Calculated properties

PBEsol run on Li2SiO3 (Cmc21), (110) surface, 4.7 Å film finished: calculated smallest direct gap = 3.918 eV